| Formula | Symmetry | Case | Theory | Result | experiment |
|---|---|---|---|---|---|
| CrMo2Hf | No. 10 | +3.38% [010]/[100] shear strain | DFT (PBEsol) | average nearest-neighbour interatomic distance 2.626 Å; minimum first-shell distance around Mo 2.604 Å; longest Mo bond length in the first coordination shell 3.290 Å | - |
| zirconium silicate | No. 216 | - | DFT (PBEsol) | formation energy -3.05 eV/atom | ZrSiO4 (zircon, I41/amd): formation enthalpy = -2023.8 kJ/mol (298 K) |
| ScGe2GaTe5 | P3m1 | - | DFT (LDA) | formation energy -0.41 eV/atom | - |
| ordered In0.75Ga0.25P | No. 160 | - | DFT (PBE) | unit cell dimension a 4.135 Å; cell length c 40.60 Å; crystal density 4.458 g/cc; average nearest-neighbour interatomic distance 2.503 Å; minimum first-shell distance around Ga 2.384 Å; longest Ga bond length in the first coordination shell 2.492 Å | - |